hybrid DFT (HSE06) run on AlIn3NPAs2 (space group Pmm2) (remark: doubtful: it includes the strain energy of another functional's geometry) finished: mixing enthalpy with respect to Pmm2 In4NPAs2 and Pmm2 Al4NPAs2 = 25.58 meV/atom